Cu₂O (copper oxide) [Pn3̄m], +2.4% biaxial strain in the (110) plane / LDA / lowest Γ-point phonon frequency excluding acoustic modes (imaginary reported as negative) 51.61 cm^-1
Heusler VMn₂Al / PBEsol (remark: doubtful) / lowest Γ-point phonon frequency excluding acoustic modes (imaginary reported as negative) 256.3 cm^-1
InTe (indium telluride) [R3m], on the lattice of InSe / PBE+D3(BJ) / lowest Γ-point phonon frequency excluding acoustic modes (imaginary reported as negative) 35.56 cm^-1
SiGe [I4̄m2] / PET-OMAD-S (machine-learned potential) / lowest Γ-point phonon frequency excluding acoustic modes (imaginary reported as negative) 79.92 cm^-1
Bi₄PO₄Br [C2/m] / PBE+D3 / lowest Γ-point phonon frequency excluding acoustic modes (imaginary reported as negative) -37.16 cm^-1
AlBNP [P-6m2] / PBE+D3(BJ) / lowest Γ-point phonon frequency excluding acoustic modes (imaginary reported as negative) 52.37 cm^-1
CuCl (copper chloride) [P4/nmm] / PET-MAD-S 1.6+D3(BJ) (machine-learned potential) / lowest Γ-point phonon frequency excluding acoustic modes (imaginary reported as negative) 20.15 cm^-1
GeSi₃ [P2/m], +0.5% uniaxial strain along [100] / Tersoff (force field) / lowest Γ-point phonon frequency excluding acoustic modes (imaginary reported as negative) 132.7 cm^-1
V₆PtSi (vanadium platinum silicide) [Pm3̄], -2.25% biaxial strain in the (001) plane / PBE / lowest Γ-point phonon frequency excluding acoustic modes (imaginary reported as negative) 67.07 cm^-1
Gd2O2Te [I4/mmm] / SevenNet-l3i5+D3(BJ) (machine-learned potential) / lowest Γ-point phonon frequency excluding acoustic modes (imaginary reported as negative) 63.88 cm^-1
Ga₂Al₂P₃As [Amm2], +1.8% shear strain between [001] and [010] / PBEsol / lowest Γ-point phonon frequency excluding acoustic modes (imaginary reported as negative) 65.85 cm^-1 / ε∞ (isotropic average) 9.918 / mean long-wavelength refractive index 3.149
InAl₅P₃As₃ [Cm] / GFN1-xTB (tight binding) / lowest Γ-point phonon frequency excluding acoustic modes (imaginary reported as negative) 18.55 cm^-1